DFT results

Within r2SCANh, c-BAs is found to have a magnetization M of 0.00 μB/atom.